Crystal  Theory  Remark  Result
one Al adatom on the Ir(111) surface biaxially compressed by 3%  transition-state theory on RPBE with r2SCAN+rVV10's prefactor  not checked against measurements; only a scale, as the barrier is under 3 kT  adatom hop rate per path along the easy diffusion direction at 400 °C 2.9e+11 s⁻¹
one Si atom adsorbed on θ-TaN(0001) with NH occupying every site of the next N layer  transition-state theory on RPBE  the same calculation in r2SCAN+rVV10 missed its lab check on barriers; an idealized termination; the prefactor is assumed, and may be tenfold off  adatom hop rate per path along the easy diffusion direction at 25 °C 32 s⁻¹; adatom hop rate per path along the easy diffusion direction at 100 °C 7400 s⁻¹; adatom hop rate per path along the easy diffusion direction at 250 °C 4e+06 s⁻¹; adatom hop rate per path along the easy diffusion direction at 400 °C 1.4e+08 s⁻¹
isolated Ge adatom on Rh(111)  transition-state theory on PBEsol  the same calculation in r2SCAN+rVV10 missed its lab check on barriers  adatom hop rate per path along the easy diffusion direction at 25 °C 6.8e+08 s⁻¹; adatom hop rate per path along the easy diffusion direction at 100 °C 3.6e+09 s⁻¹; adatom hop rate per path along the easy diffusion direction at 250 °C 2.4e+10 s⁻¹; adatom hop rate per path along the easy diffusion direction at 400 °C 6.7e+10 s⁻¹
lone cobalt atom on copper (111) carrying 25% of a monolayer of carbon  transition-state theory on RPBE with r2SCAN+rVV10's prefactor  not checked against measurements; the adatom is metastable, as it's lower once it enters or rearranges the surface; functionals disagree on its spin; the added element's arrangement is assumed  adatom hop rate per path along the easy diffusion direction at 25 °C 3.6e-22 s⁻¹; adatom hop rate per path along the easy diffusion direction at 100 °C 2.8e-15 s⁻¹; adatom hop rate per path along the easy diffusion direction at 250 °C 2.1e-07 s⁻¹; adatom hop rate per path along the easy diffusion direction at 400 °C 0.0048 s⁻¹
isolated Na adatom on W(110)  transition-state theory on r2SCAN+rVV10  this method missed its lab check on barriers; only a scale, as the barrier is under 3 kT  adatom hop rate per path along the easy diffusion direction at 25 °C 2.1e+11 s⁻¹; adatom hop rate per path along the easy diffusion direction at 100 °C 3e+11 s⁻¹; adatom hop rate per path along the easy diffusion direction at 250 °C 4.3e+11 s⁻¹; adatom hop rate per path along the easy diffusion direction at 400 °C 5.4e+11 s⁻¹
a single Au adatom on Ti(0001) under 1.5% of biaxial compression  transition-state theory on r2SCAN+rVV10 with PBEsol's prefactor  not checked against measurements; only a scale, as the barrier is under 3 kT  adatom hop rate per path along the easy diffusion direction at 25 °C 8.7e+10 s⁻¹; adatom hop rate per path along the easy diffusion direction at 100 °C 1.6e+11 s⁻¹; adatom hop rate per path along the easy diffusion direction at 250 °C 3e+11 s⁻¹; adatom hop rate per path along the easy diffusion direction at 400 °C 4.4e+11 s⁻¹
single sulfur adatom on the clean (001) face of tetragonal W2N isostructural with β-Mo2N  transition-state theory on rev-vdW-DF2  the same calculation in r2SCAN+rVV10 missed its lab check on barriers; the surface is metastable, as it has a lower form  adatom hop rate per path along the easy diffusion direction at 25 °C 3.4e-10 s⁻¹; adatom hop rate per path along the easy diffusion direction at 100 °C 9e-06 s⁻¹; adatom hop rate per path along the easy diffusion direction at 250 °C 0.97 s⁻¹; adatom hop rate per path along the easy diffusion direction at 400 °C 590 s⁻¹
single In atom adsorbed on monolayer 1T-PtSe2  transition-state theory on rev-vdW-DF2 with r2SCAN+rVV10's prefactor  the same calculation in r2SCAN+rVV10 missed its lab check on barriers; only a scale, as the barrier is under 3 kT  adatom hop rate per path along the easy diffusion direction at 250 °C 8.7e+10 s⁻¹; adatom hop rate per path along the easy diffusion direction at 400 °C 1.7e+11 s⁻¹
a single Au adatom on Ni(111) under 1.5% of biaxial tension  transition-state theory on RPBE  not checked against measurements; only a scale, as the barrier is under 3 kT  adatom hop rate per path along the easy diffusion direction at 100 °C 7.5e+10 s⁻¹; adatom hop rate per path along the easy diffusion direction at 250 °C 1.6e+11 s⁻¹; adatom hop rate per path along the easy diffusion direction at 400 °C 2.4e+11 s⁻¹
isolated Sb adatom on Au(111)  transition-state theory on RPBE with r2SCAN+rVV10's prefactor  the same calculation in r2SCAN+rVV10 missed its lab check on barriers  adatom hop rate per path along the easy diffusion direction at 25 °C 1.9e+09 s⁻¹; adatom hop rate per path along the easy diffusion direction at 100 °C 8.2e+09 s⁻¹; adatom hop rate per path along the easy diffusion direction at 250 °C 4.2e+10 s⁻¹; adatom hop rate per path along the easy diffusion direction at 400 °C 1e+11 s⁻¹
In_1 on clean AlN(10-10)  transition-state theory on r2SCAN+rVV10  this method missed its lab check on barriers; only a scale, as the barrier is under 3 kT  adatom hop rate per path along the easy diffusion direction at 250 °C 1.3e+11 s⁻¹; adatom hop rate per path along the easy diffusion direction at 400 °C 2.2e+11 s⁻¹
isolated Sb adatom on Ta(110)  transition-state theory on r2SCAN+rVV10  this method missed its lab check on barriers  adatom hop rate per path along the easy diffusion direction at 25 °C 25000 s⁻¹; adatom hop rate per path along the easy diffusion direction at 100 °C 960000 s⁻¹; adatom hop rate per path along the easy diffusion direction at 250 °C 6.1e+07 s⁻¹; adatom hop rate per path along the easy diffusion direction at 400 °C 6.1e+08 s⁻¹
isolated Ni adatom on clean β-Si3N4(0001)  transition-state theory on HSE06//r2SCAN+rVV10 with r2SCAN+rVV10's prefactor  the same calculation in r2SCAN+rVV10 missed its lab check on barriers; the program warned about an electronic state; functionals disagree on its spin; the surface is metastable, as it has a lower form  adatom hop rate per path along the easy diffusion direction at 25 °C 2e-06 s⁻¹; adatom hop rate per path along the easy diffusion direction at 100 °C 0.010 s⁻¹; adatom hop rate per path along the easy diffusion direction at 250 °C 160 s⁻¹; adatom hop rate per path along the easy diffusion direction at 400 °C 36000 s⁻¹
one Ti adatom on monolayer WS2 stretched biaxially by 3%  transition-state theory on r2SCAN+rVV10  this method missed its lab check on barriers; may depend on the cell and k-mesh  adatom hop rate per path along the easy diffusion direction at 25 °C 120000 s⁻¹; adatom hop rate per path along the easy diffusion direction at 100 °C 4.3e+06 s⁻¹; adatom hop rate per path along the easy diffusion direction at 250 °C 2.4e+08 s⁻¹; adatom hop rate per path along the easy diffusion direction at 400 °C 2.3e+09 s⁻¹
Ag_1 on clean ZrN(100)  transition-state theory on RPBE with r2SCAN+rVV10's prefactor  the same calculation in r2SCAN+rVV10 missed its lab check on barriers; the program warned about an electronic state; only a scale, as the barrier is under 3 kT  adatom hop rate per path along the easy diffusion direction at 25 °C 8.1e+11 s⁻¹; adatom hop rate per path along the easy diffusion direction at 100 °C 9.2e+11 s⁻¹; adatom hop rate per path along the easy diffusion direction at 250 °C 1.1e+12 s⁻¹; adatom hop rate per path along the easy diffusion direction at 400 °C 1.1e+12 s⁻¹
one Ir adatom on the Co(0001) surface biaxially compressed by 1.5%  transition-state theory on r2SCAN+rVV10 with RPBE's prefactor  not checked against measurements; only a scale, as the barrier is under 3 kT  adatom hop rate per path along the easy diffusion direction at 25 °C 3.9e+11 s⁻¹
a single Pt adatom on monolayer MoSe2  transition-state theory on HSE06//r2SCAN+rVV10 with r2SCAN+rVV10's prefactor  the same calculation in r2SCAN+rVV10 missed its lab check on barriers  adatom hop rate per path along the easy diffusion direction at 25 °C 87 s⁻¹; adatom hop rate per path along the easy diffusion direction at 100 °C 13000 s⁻¹; adatom hop rate per path along the easy diffusion direction at 250 °C 3.6e+06 s⁻¹; adatom hop rate per path along the easy diffusion direction at 400 °C 8.4e+07 s⁻¹
isolated H adatom on Fe(100)  transition-state theory on RPBE  the same calculation in r2SCAN+rVV10 missed its lab check on barriers  adatom hop rate per path along the easy diffusion direction at 25 °C 1.9e+12 s⁻¹
isolated Os adatom on Pd(100)  transition-state theory on RPBE with PBEsol's prefactor  the same calculation in r2SCAN+rVV10 missed its lab check on barriers; the adatom is metastable, as it's lower once it enters or rearranges the surface; the slab's magnetism may be an artefact  adatom hop rate per path along the easy diffusion direction at 25 °C 2.1e-10 s⁻¹; adatom hop rate per path along the easy diffusion direction at 100 °C 6e-06 s⁻¹; adatom hop rate per path along the easy diffusion direction at 250 °C 0.70 s⁻¹; adatom hop rate per path along the easy diffusion direction at 400 °C 450 s⁻¹
isolated Ag_ad on Pt(111) (biaxial tension, ε = 1.5%)  transition-state theory on RPBE with PBEsol's prefactor  not checked against measurements  adatom hop rate per path along the easy diffusion direction at 25 °C 2.5e+10 s⁻¹; adatom hop rate per path along the easy diffusion direction at 100 °C 5.8e+10 s⁻¹
lone cobalt adatom on a pseudomorphic Cu monolayer film on Ru(0001)  transition-state theory on PBEsol with r2SCAN+rVV10's prefactor  not checked against measurements; the adatom is metastable, as it's lower once it enters or rearranges the surface; functionals disagree on its spin; the added element's arrangement is assumed  adatom hop rate per path along the easy diffusion direction at 25 °C 4.4e+07 s⁻¹; adatom hop rate per path along the easy diffusion direction at 100 °C 4e+08 s⁻¹; adatom hop rate per path along the easy diffusion direction at 250 °C 4.9e+09 s⁻¹; adatom hop rate per path along the easy diffusion direction at 400 °C 2e+10 s⁻¹
isolated Bi adatom on Ag(100)  transition-state theory on RPBE with r2SCAN+rVV10's prefactor  the same calculation in r2SCAN+rVV10 missed its lab check on barriers  adatom hop rate per path along the easy diffusion direction at 25 °C 79 s⁻¹; adatom hop rate per path along the easy diffusion direction at 100 °C 9300 s⁻¹; adatom hop rate per path along the easy diffusion direction at 250 °C 2.1e+06 s⁻¹; adatom hop rate per path along the easy diffusion direction at 400 °C 4.4e+07 s⁻¹
a single Pb adatom on Al(111)  transition-state theory on RPBE with r2SCAN+rVV10's prefactor  the same calculation in r2SCAN+rVV10 missed its lab check on barriers; only a scale, as the barrier is under 3 kT  adatom hop rate per path along the easy diffusion direction at 25 °C 2.4e+11 s⁻¹; adatom hop rate per path along the easy diffusion direction at 100 °C 3.2e+11 s⁻¹; adatom hop rate per path along the easy diffusion direction at 250 °C 4.3e+11 s⁻¹; adatom hop rate per path along the easy diffusion direction at 400 °C 5.1e+11 s⁻¹
Mg_1 on clean InAs(110)  transition-state theory on rev-vdW-DF2 with r2SCAN+rVV10's prefactor  the same calculation in r2SCAN+rVV10 missed its lab check on barriers; the adatom is metastable, as it's lower once it enters or rearranges the surface  adatom hop rate per path along the easy diffusion direction at 25 °C 130 s⁻¹; adatom hop rate per path along the easy diffusion direction at 100 °C 17000 s⁻¹; adatom hop rate per path along the easy diffusion direction at 250 °C 4.7e+06 s⁻¹; adatom hop rate per path along the easy diffusion direction at 400 °C 1.1e+08 s⁻¹
single Na atom adsorbed on monolayer 1T-PtS2  transition-state theory on PBEsol with r2SCAN+rVV10's prefactor  the same calculation in r2SCAN+rVV10 missed its lab check on barriers  adatom hop rate per path along the easy diffusion direction at 25 °C 9.1e+10 s⁻¹
a single B adatom on bare NiAl(110)  transition-state theory on RPBE with r2SCAN+rVV10's prefactor  the same calculation in r2SCAN+rVV10 missed its lab check on barriers  adatom hop rate per path along the easy diffusion direction at 25 °C 2.1e-10 s⁻¹; adatom hop rate per path along the easy diffusion direction at 100 °C 8.1e-06 s⁻¹; adatom hop rate per path along the easy diffusion direction at 250 °C 1.4 s⁻¹; adatom hop rate per path along the easy diffusion direction at 400 °C 1100 s⁻¹
a single Ag adatom on 4H-SiC(0001), with one H on each top Si atom  transition-state theory on rev-vdW-DF2 with r2SCAN+rVV10's prefactor  the same calculation in r2SCAN+rVV10 missed its lab check on barriers; only a scale, as the barrier is under 3 kT  adatom hop rate per path along the easy diffusion direction at 25 °C 4.3e+11 s⁻¹; adatom hop rate per path along the easy diffusion direction at 100 °C 4.4e+11 s⁻¹; adatom hop rate per path along the easy diffusion direction at 250 °C 4.5e+11 s⁻¹; adatom hop rate per path along the easy diffusion direction at 400 °C 4.5e+11 s⁻¹
a single Co adatom on one layer of pseudomorphic Ru on Mo(110)  transition-state theory on RPBE  not checked against measurements; the adatom is partly embedded, or the surface buckles under it; probably depends on the cell's size; the added element's arrangement is assumed; the prefactor is assumed, and may be tenfold off  adatom hop rate per path along the easy diffusion direction at 25 °C 200000 s⁻¹; adatom hop rate per path along the easy diffusion direction at 100 °C 8.1e+06 s⁻¹; adatom hop rate per path along the easy diffusion direction at 250 °C 5.9e+08 s⁻¹; adatom hop rate per path along the easy diffusion direction at 400 °C 6.8e+09 s⁻¹
isolated W adatom on Zr(0001)  transition-state theory on PBEsol  the same calculation in r2SCAN+rVV10 missed its lab check on barriers; functionals disagree on its spin  adatom hop rate per path along the easy diffusion direction at 25 °C 620000 s⁻¹; adatom hop rate per path along the easy diffusion direction at 100 °C 1.2e+07 s⁻¹; adatom hop rate per path along the easy diffusion direction at 250 °C 3.7e+08 s⁻¹; adatom hop rate per path along the easy diffusion direction at 400 °C 2.4e+09 s⁻¹
individual chromium atom adsorbed on Si(111) whose outermost atoms are each terminated by one fluorine atom  transition-state theory on HSE06//r2SCAN+rVV10 with r2SCAN+rVV10's prefactor  the same calculation in r2SCAN+rVV10 missed its lab check on barriers; the program warned about an electronic state; an idealized termination  adatom hop rate per path along the easy diffusion direction at 25 °C 5.1e+10 s⁻¹; adatom hop rate per path along the easy diffusion direction at 100 °C 1.2e+11 s⁻¹
a single Pd adatom on Nb(110)  transition-state theory on r2SCAN+rVV10  this method missed its lab check on barriers  adatom hop rate per path along the easy diffusion direction at 25 °C 47000 s⁻¹; adatom hop rate per path along the easy diffusion direction at 100 °C 1.5e+06 s⁻¹; adatom hop rate per path along the easy diffusion direction at 250 °C 7.8e+07 s⁻¹; adatom hop rate per path along the easy diffusion direction at 400 °C 7e+08 s⁻¹
a single Ge adatom on Zn(0001)  transition-state theory on PBEsol with r2SCAN+rVV10's prefactor  the same calculation in r2SCAN+rVV10 missed its lab check on barriers  adatom hop rate per path along the easy diffusion direction at 25 °C 3.9e+10 s⁻¹; adatom hop rate per path along the easy diffusion direction at 100 °C 9.2e+10 s⁻¹